DFT results

crystal & space group & functional & result \\
\hline
ReB3 & R-3m & GGA-PBEsol & energy of formation -0.1 eV per atom \\
hexagonal Ca$_{5}$Mg & #187 & GGA-PBEsol & density of states within about 0.2 eV of the Fermi level 1.218 states/eV per atom; Drude plasma energy (mean over directions) 3.075 eV; Drude plasma energy (in the basal plane) 2.624 eV; Drude plasma energy (along c) 3.820 eV; resistivity times mean free path, ρλ (mean over directions) 20.49 10⁻¹⁶ Ω m²; resistivity times mean free path, ρλ (in the basal plane) 24.98 10⁻¹⁶ Ω m² \\